Simulation summary

With LDA, we obtain for an AlVC2(11-20) slab in R3m (8.1 Å thick film) an ionization energy of 4.79 eV.
Calculations on the (10-10) surface of Fe2Si in P-3m1 (6.8 Å film) with PBE yield a mean nearest-neighbour (NN) spacing of 2.368 Å, a film thickness t from the outermost nuclear positions of 5.645 Å and a smallest interatomic separation of 2.335 Å.